Computed values

Within rev-vdW-DF2, the reaction Ru(dmbd)(CO)* → Ru(dmbd)* + CO* on Ru(0001) (dmbd: 2,3-dimethylbutadiene) (remark: this method puts whole depositions too far uphill) is found to have a surface reaction energy ΔE, each adsorbate in its own cell of -0.03 eV.
Within RPBE//rev-vdW-DF2, Ir(211): cyclo[CCHCH(O)CHCHCH]* → cyclo[CCCH(O)CHCHCH]* + H* (remark: not checked against measurements) is found to have a surface reaction energy ΔE, each adsorbate in its own cell of -0.09 eV.
dissociation of adsorbed SiBr$_3$Cl into SiBr$_2$Cl* and Br* on Si-terminated t-MoSi$_2$(112) (tetragonal) was studied in RPBE//rev-vdW-DF2 (remark: not checked against measurements), where its surface reaction energy ΔE, each adsorbate in its own cell equals -1.51 eV.
the elementary step Ti(CH$_3$)(NH$_2$)Cl$_3$* → Ti(CH$_3$)Cl$_3$* + NH$_2$* on TiN(100) with mixed N/Ti termination was studied in RPBE//rev-vdW-DF2 (remark: this method puts whole depositions too far uphill), where its surface reaction energy ΔE, each adsorbate in its own cell equals 0.26 eV.
Within optB88-vdW//rev-vdW-DF2, *CH$_3$N(C)CHCN(CH$_2$)CH$_3$ + *O → *CH$_3$N(C)CHCN(CH)CH$_3$ + *OH on Co(0001) (remark: not checked against measurements) is found to have a surface reaction energy ΔE, each adsorbate in its own cell of 0.15 eV.
Within RPBE//rev-vdW-DF2, the decomposition of surface-bound HCHO to surface-bound HCO and hydrogen adatom on Ni(111) (remark: not checked against measurements) is found to have a surface reaction energy ΔE, each adsorbate in its own cell of -0.35 eV.
The etch step F2(g) → F (on a further Si) + F (on a further Si), with the surface's Si-Si parted (the first reaction of F2 near the Si-Si dimer bond of (*O)2(*SiH)SiH; O inserted in two of its back bonds) on Si(100)-(2×1):H with one H on each dimer atom (surface unit cell of 1.18 nm²) was studied in HSE06-D3(BJ)//r²SCAN+rVV10 (remark: not checked against measurements), where its E(product) − E(separated reactants) equals -6.75 eV.
Within optB88-vdW//rev-vdW-DF2, the reaction of adsorbed Mo(NH$_2$)F$_2$ with adsorbed H to produce adsorbed Mo(NH$_2$)F and HF on the Mo/N-terminated (001) surface of β-Mo$_2$N (remark: this method puts whole depositions too far uphill) is found to have a surface reaction energy ΔE, each adsorbate in its own cell of 1.39 eV.
the elementary step cyclo[C(CH$_2$CH$_3$)(SiCl)CHCHCHCH]* → C5H4Et* + SiCl* on δ-Ni$_2$Si(100) (Ni termination, cell axes b < a < c) was studied in optB88-vdW//rev-vdW-DF2 (remark: not checked against measurements), where its surface reaction energy ΔE, each adsorbate in its own cell equals -0.25 eV.
The reaction B-C + NH3 → B-NH2 + H-C of one molecule with one B-C bond in a-SiBCN (8 at.% H, Si$_{28}$B$_{24}$N$_{54}$C$_8$H$_{10}$ supercell) (attack at B bearing 1 N and 2 C, at one 1.72 Å bond selected for a low-energy TS, leaving C attached to 4 B with its other bonds at 87°, 109° and 119° to this one) was studied in r²SCAN+rVV10 (remark: this method missed its lab check on reaction energies; the glass is a bond-switching model; this glass's gap and easiest reactions may be those of defects), where its energy of the product minus that of the free molecule plus the empty glass equals -1.41 eV.
Within RPBE//r²SCAN+rVV10, the reaction O-H* + O-ZrCl3* → (O)2ZrCl2* + HCl (later ligand exchange; following O-H* + ZrCl4 → O-ZrCl3* + HCl; the grafted Zr is bonded to one O and one OH of the surface) on amorphous InGaZnO4 with 6.9 OH per nm² (1.16 nm² cell) (remark: not checked against measurements; one patch of a glass that a learned potential made) is found to have an energy of reaction to the separated products of 0.98 eV.
Within HSE06-D3(BJ)//r²SCAN+rVV10, the reaction O-H* + Mo(MeCp)(CO)2(NO) → O-Mo(CO)2(NO)* + MeCpH (Mo(MeCp)(CO)2(NO) = dicarbonyl(methylcyclopentadienyl)(nitrosyl)molybdenum) at a full inhibitor layer of acetic acid (bound by AcOH + OH* → C2H3O2* + H2O; 5.4 per nm²), less one molecule per cell, on amorphous Al$_2$O$_3$ surface with an OH density of 7.2 nm⁻² (1.11 nm² surface unit cell) (remark: not checked against measurements; one patch of a glass that a learned potential made; the reference layer relaxed to a lower form; the slab has a lower form) is found to have an E(adsorbed products) − E(separated reactants) of 1.50 eV and a reaction energy from the separated reactants to the separated products of 2.06 eV.
Within rev-vdW-DF2, the reaction Al(iPr-amd)Cl* → AlCl* + iPr-amd* on Al-terminated θ-CuAl2(001) (iPr-amd: N,N'-diisopropylacetamidinate) (remark: this method puts whole depositions too far uphill) is found to have a surface reaction energy ΔE, each adsorbate in its own cell of 0.31 eV.
the decomposition of surface-bound MoHOF$_3$ to surface-bound MoOF$_3$ and hydrogen adatom on Mo(110) was studied in rev-vdW-DF2 (remark: this method puts whole depositions too far uphill), where its surface reaction energy ΔE, each adsorbate in its own cell equals -0.67 eV.
Within rev-vdW-DF2, the reaction SiN(C(CH3)(NCH3))(CH3)* → Me-amd* + Si* on Si-terminated IrSi(011) (axes b < a < c) (Me-amd: N,N'-dimethylacetamidinate) (remark: not checked against measurements) is found to have a surface reaction energy ΔE, each adsorbate in its own cell of 0.30 eV.
Within optB88-vdW//rev-vdW-DF2, breakdown of CHCHCHCHCH already adsorbed on copper (111) into CHCHCH* and C$_2$H$_2$* (remark: not checked against measurements) is found to have a surface reaction energy ΔE, each adsorbate in its own cell of 0.86 eV.
Within r²SCAN+rVV10, the reaction N-H* + Ti(NMe2)4 → N-Ti(NMe2)3* + HNMe2 (Ti(NMe2)4 = tetrakis(dimethylamido)titanium) at a full inhibitor layer of acetic acid (bound by AcOH + NH2* → C2H3O2* + NH3; 4.3 per nm²), less one molecule per cell, on non-crystalline Si$_3$N$_4$ with 4.3 surface NH$_2$ and 4.3 surface NH per square nanometer (1.16 nm² surface unit cell) (remark: not checked against measurements; its edge-sharing tetrahedra may be unusually reactive; one patch of a glass that a learned potential made; the slab has a lower form) is found to have an E(adsorbed products) − E(separated reactants) of -0.42 eV and a reaction energy from the separated reactants to the separated products of -0.72 eV.
Within r²SCAN+rVV10, the reaction O-H* + GeH4 → O-GeH3* + H2 on SiOCH, modeled as methylated amorphous SiO$_2$ with 2.8 Si-CH$_3$ and 1.4 OH per nm² (1.45 nm² surface unit cell) (remark: not checked against measurements; one patch of a glass that a learned potential made; the slab may have a lower form) is found to have an E(adsorbed products) − E(separated reactants) of -0.34 eV, a reaction energy from the separated reactants to the separated products of -0.29 eV and a desorption energy of the gaseous by-product of 0.06 eV.
The reaction Si-O + HCl → Si-Cl + H-O of one molecule with one Si-O bond in a-Si$_2$N$_2$O (scission of a representative 1.6 Å bond, with 3 O and 1 N around the attacked silicon and 2 Si subtending 145° at the leaving oxygen) was studied in r²SCAN+rVV10 (remark: this method missed its lab check on reaction energies; a learned potential made the glass; other bonds change too; the attacked bond doesn't fully break), where its energy of the product minus that of the free molecule plus the empty glass equals 1.61 eV.
Within HSE06-D3(BJ)//r²SCAN+rVV10 with a ωB97M-V cluster correction, the etch step (*Ge)2GeCl2 + H(g) → (*Ge)GeHCl2 + *Ge• (H• breaking the Ge-Ge back bond; once the site has reacted with 1 Cl2) on 2×1-reconstructed Si$_{0.5}$Ge$_{0.5}$(100) surface, one Cl per dimer atom (at a site where one Ge atom starts bonded to Cl at 2.14, Cl at 2.25, Ge at 2.43, Ge at 2.53 Å, 1.22 nm² cell) (remark: not checked against measurements; includes the strain of a crowded layer; one random arrangement of the alloy) is found to have an E(product) − E(separated reactants) of -2.26 eV.
the surface reaction Si$_3$H$_8$* + I* → SiH$_3$SiH$_2$SiH$_2$* + HI* on the Si-terminated TaSi$_2$(10$\bar{1}$2) surface was studied in r²SCAN+rVV10//rev-vdW-DF2 (remark: not checked against measurements; the surface itself rearranges), where its surface reaction energy ΔE, each adsorbate in its own cell equals 0.69 eV.
Within rev-vdW-DF2, the reaction Ti(N(CH3)2)3(Cp)* → Ti(N(CH3)2)2(Cp)* + N(CH3)2* on Al-terminated γ-TiAl(110) (remark: this method puts whole depositions too far uphill) is found to have a surface reaction energy ΔE, each adsorbate in its own cell of -1.60 eV.
Within rev-vdW-DF2, the reaction SiClF2* → SiClF* + F* on Si/Ti-terminated C54-TiSi2(131) (axes a < b < c) (remark: not checked against measurements) is found to have a surface reaction energy ΔE, each adsorbate in its own cell of -0.49 eV.
Within r²SCAN+rVV10, the etch step *Rh + *Cl → RhCl(g) (the Rh is an adatom, and takes Cl from the terrace) on Rh(111) whose terrace holds 1.0 Cl atoms per nm² (surface unit cell of 0.99 nm²) (remark: not checked against measurements; its electronic state is in doubt; r2SCAN+rVV10's magnetism here may be an artefact) is found to have a ΔE$_{rxn}$ before desorption of the products of 0.02 eV.